Ti<sub>4</sub>BiS<sub>8</sub> in No. 216 / r²SCAN / D(E<sub>F</sub>) with spin-orbit interaction 0.48 per eV per atom
Ge<sub>13</sub>Si<sub>16</sub>P<sub>3</sub> in No. 1 / r²SCAN / nearest-neighbour Si–P distance 2.30 Å / Si–Si nearest-neighbor distance 2.34 Å / nearest-neighbour Ge–Si distance 2.37 Å / nearest-neighbour Ge–P distance 2.38 Å
Sn<sub>2</sub>MgSr<sub>2</sub> in No. 12 / r²SCAN / shear modulus 27.1 GPa / elastic modulus 65.4 GPa / Poisson's ratio σ 0.21 / ρ 4.55 g/cm³ / bulk modulus −V(∂P/∂V) 36.9 GPa / universal elastic anisotropy index 0.32
CaZrO3 in R3c / r²SCAN / average atomic basin volume of calcium from Bader analysis 12.1 Å3 / average atomic basin volume of zirconium from Bader analysis 10.2 Å3 / average atomic basin volume of oxygen from Bader analysis 14.7 Å3